La$_2$MnO$_6$Zn (space group P2$_1$/c) / r²SCAN+U / mean Bader charge (La): 2.16 e / mean Bader charge (Zn): 1.39 e / mean Bader charge (Mn): 1.98 e / mean Bader charge (O): -1.28 e
La$_2$SeSn (space group Cmcm) / r²SCAN+rVV10 / mean Bader charge (La): 1.41 e / mean Bader charge (Sn): -1.31 e / mean Bader charge (Se): -1.52 e
IrLa$_2$Zn$_7$ (space group P-4m2) / r2SCAN / mean Bader charge (La): 1.52 e / mean Bader charge (Ir): -1.25 e / mean Bader charge (Zn): -0.26 e
Ga$_4$Nb$_3$Zr$_2$ (space group P2$_1$/c) / r2SCAN / mean Bader charge (Zr): 1.40 e / mean Bader charge (Nb): 0.64 e / mean Bader charge (Ga): -1.18 e
As$_3$Ra (space group C2/m) / r²SCAN+rVV10 / mean Bader charge (Ra): 1.38 e / mean Bader charge (As): -0.46 e
Ta4RhSi (space group P4/mcc) / r2SCAN / mean Bader charge (Ta): 0.75 e / mean Bader charge (Rh): -1.59 e / mean Bader charge (Si): -1.40 e
Pd$_{13}$Si$_2$ (space group P-1) / r2SCAN / mean Bader charge (Pd): -0.18 e / mean Bader charge (Si): 1.19 e
PtVTe4 (space group P2/m) / r²SCAN+rVV10 / mean Bader charge (Pt): -0.43 e / mean Bader charge (V): 1.12 e / mean Bader charge (Te): -0.17 e
AuGeLa$_3$ (space group P-1) / r2SCAN / mean Bader charge (La): 1.08 e / mean Bader charge (Au): -1.56 e / mean Bader charge (Ge): -1.68 e
Eu$_2$H$_6$Ni (space group I4/mmm) / r2SCAN / mean Bader charge (Eu): 1.50 e / mean Bader charge (Ni): 0.14 e / mean Bader charge (H): -0.53 e
Ir$_2$MgZr (space group P4/mmm) / r2SCAN / mean Bader charge (Mg): 1.62 e / mean Bader charge (Zr): 1.79 e / mean Bader charge (Ir): -1.71 e
BaLa$_2$Sb$_2$ (space group P4/mbm) / r²SCAN+rVV10 / mean Bader charge (Ba): 0.78 e / mean Bader charge (La): 1.32 e / mean Bader charge (Sb): -1.71 e
Ag$_2$Ba (space group P6/mmm) / r2SCAN / mean Bader charge (Ba): 1.27 e / mean Bader charge (Ag): -0.64 e
NiTiWO6 (space group P-31c) / r²SCAN+U / mean Bader charge (Ni): 1.45 e / mean Bader charge (Ti): 2.37 e / mean Bader charge (W): 3.19 e / mean Bader charge (O): -1.17 e
AlCsF$_6$Fe (space group Pnma) / r²SCAN+U / mean Bader charge (Cs): 0.94 e / mean Bader charge (Fe): 1.61 e / mean Bader charge (Al): 2.64 e / mean Bader charge (F): -0.87 e
AlF$_5$Mg (space group C2/c) / r2SCAN / mean Bader charge (Mg): 1.81 e / mean Bader charge (Al): 2.65 e / mean Bader charge (F): -0.89 e
AuLaSSn (space group R-3m) / r²SCAN+rVV10 / mean Bader charge (La): 1.84 e / mean Bader charge (Au): -1.14 e / mean Bader charge (Sn): 0.54 e / mean Bader charge (S): -1.25 e
AgF$_6$Ni (space group P2$_1$/c) / r²SCAN+U / mean Bader charge (Ag): 1.65 e / mean Bader charge (Ni): 1.77 e / mean Bader charge (F): -0.57 e
Gd$_2$O$_{12}$W$_3$ (space group C2/c) / r2SCAN / mean Bader charge (Gd): 2.29 e / mean Bader charge (W): 3.03 e / mean Bader charge (O): -1.14 e
Pd$_5$Si$_2$Sr (space group Immm) / r2SCAN / mean Bader charge (Sr): 1.42 e / mean Bader charge (Pd): -0.55 e / mean Bader charge (Si): 0.66 e
CrFeP$_2$ (space group Pmn2$_1$) / r2SCAN / mean Bader charge (Cr): 0.97 e / mean Bader charge (Fe): 0.42 e / mean Bader charge (P): -0.70 e
BaCu$_2$SSe$_3$Si (space group P1) / r²SCAN+rVV10 / mean Bader charge (Ba): 1.49 e / mean Bader charge (Cu): 0.38 e / mean Bader charge (Si): 2.31 e / mean Bader charge (Se): -1.09 e / mean Bader charge (S): -1.28 e
Cs$_6$PdSb$_2$ (space group R-3m) / r²SCAN+rVV10 / mean Bader charge (Cs): 0.63 e / mean Bader charge (Pd): -0.80 e / mean Bader charge (Sb): -1.48 e
vacancy-ordered double perovskite I$_6$PdRb$_2$ / r²SCAN+rVV10 / mean Bader charge (Rb): 0.85 e / mean Bader charge (Pd): 0.30 e / mean Bader charge (I): -0.33 e
CsKWSe4 (space group P21/m) / r²SCAN+rVV10 / mean Bader charge (Cs): 0.82 e / mean Bader charge (K): 0.83 e / mean Bader charge (W): 1.47 e / mean Bader charge (Se): -0.78 e
I$_2$Pb$_3$Po$_2$ (space group C2/m) / r²SCAN+rVV10 / mean Bader charge (Pb): 0.74 e / mean Bader charge (Po): -0.58 e / mean Bader charge (I): -0.53 e
C$_2$PV$_4$ (space group Cmcm) / r2SCAN / mean Bader charge (V): 1.26 e / mean Bader charge (C): -1.77 e / mean Bader charge (P): -1.51 e
FrO$_3$Sb (space group R-3) / r²SCAN+rVV10 / mean Bader charge (Fr): 0.87 e / mean Bader charge (Sb): 3.02 e / mean Bader charge (O): -1.30 e
C$_{18}$H$_{32}$MnN$_2$O$_8$P$_2$ (space group P-1) / r²SCAN+rVV10 / mean Bader charge (N): -1.35 e / mean Bader charge (H): 0.15 e / mean Bader charge (Mn): 1.58 e / mean Bader charge (C): 0.05 e / mean Bader charge (P): 3.61 e / mean Bader charge (O): -1.46 e
CrF$_6$InV (space group P312) / r²SCAN+U / mean Bader charge (In): 1.00 e / mean Bader charge (Cr): 2.03 e / mean Bader charge (V): 1.63 e / mean Bader charge (F): -0.78 e
ScSbO3 (space group C2/c) / r2SCAN / mean Bader charge (Sc): 2.13 e / mean Bader charge (Sb): 1.91 e / mean Bader charge (O): -1.35 e
CCaO$_3$ (space group Pnma) / r2SCAN / mean Bader charge (Ca): 1.67 e / mean Bader charge (C): 2.38 e / mean Bader charge (O): -1.35 e